First-principles data

Calculations on the Al(110) surface carrying 1.1 adsorbed fluorine atoms per nm², with no termination before adsorption (lateral cell area of 0.90 nm²) with r2SCAN+rVV10 (remark: from a provisional projection) yield a back-bond strength as mean ICOHP before modification, Al–Al bonds that stay intact at surface Al bonding to 1 added F of -2.21 eV and a final-state average ICOHP of the unbroken back bonds to Al of surface Al atoms having 1 added F neighbors of -1.93 eV.
With r2SCAN+rVV10, we obtain for an initially bare α-Al2O3(0001) slab carrying 2.9 adsorbed HCl per nm² (lateral cell area of 1.37 nm²) (remark: from a provisional projection) a back-bond strength as mean ICOHP before modification, O–Al bonds that stay intact at surface O bonding to 1 added H of -5.83 eV and an average O-Al back-bond ICOHP after surface modification (unbroken bonds, surface O with 1 added H) of -4.02 eV.
With r2SCAN+rVV10, we obtain for bare RuAl(110) following oxygen adsorption, 1.0 × 10¹⁴ cm⁻² O added (lateral cell area of 1.00 nm²) (remark: from a provisional projection; r2SCAN+rVV10's magnetism here may be an artefact) a back-bond strength as mean ICOHP before modification, Ru–Al bonds that stay intact at surface Ru bonding to 1 added O of -1.94 eV and an average Ru-Al back-bond ICOHP after surface modification (unbroken bonds, surface Ru with 1 added O) of -1.68 eV.
With r2SCAN+rVV10, we obtain for HCl/AlN(10-10) (6.5 molecules nm⁻² adsorbed on the clean surface) (lateral cell area of 0.93 nm²) (remark: from a provisional projection) a back-bond strength as mean ICOHP before modification, N–Al bonds that stay intact at surface N bonding to 1 added H of -6.81 eV and an average N-Al back-bond ICOHP after surface modification (unbroken bonds, surface N with 1 added H) of -5.55 eV.
With r2SCAN+rVV10, we obtain for bare NiAl(110) following hydrogen adsorption, 4.3 × 10¹⁴ cm⁻² H added (lateral cell area of 0.92 nm²) (remark: from a provisional projection) a back-bond strength as mean ICOHP before modification, Ni–Al bonds that stay intact at surface Ni bonding to 1 added H of -1.56 eV and an average Ni-Al back-bond ICOHP after surface modification (unbroken bonds, surface Ni with 1 added H) of -1.44 eV.